Simulation summary

PET-OMat-S (machine-learned potential) gives Pt6Cu8SnPb (space group P-1) (-1.5% biaxial strain in the (001) plane, other dimensions held) an energy relative to the unstrained cell of 7.294 meV/atom and a mean in-plane stress, positive in tension of -5.521 GPa. PBEsol predicts that O$_7$PbTi$_3$ (space group P2$_1$/m, #11) (-2% uniaxial strain along [100]) has an energy relative to the unstrained cell of 2.837 meV/atom and a uniaxial stress, positive in tension of -3.691 GPa. MEAM (force field) predicts that Al$_6$Co$_5$ (space group Immm, #71) (+1.6% uniaxial strain along [100]) has an energy relative to the unstrained cell of 2.473 meV/atom and a uniaxial stress, positive in tension of 3.923 GPa. MACE-MPA-0 (machine-learned potential) gives Hg$_2$Mg$_2$Sr (space group I4/mmm, #139) (+1.6% biaxial strain in the (100) plane) an energy relative to the unstrained cell of 0.557 meV/atom and a mean in-plane stress, positive in tension of 0.186 GPa.